ωB97X-D3(BJ) predicts that gaseous Cu(OMe) (name: methoxocopper) has a zero-point energy of 1.107 eV, a lowest harmonic wavenumber of 122 cm-1 and a highest harmonic wavenumber of 3032 cm-1.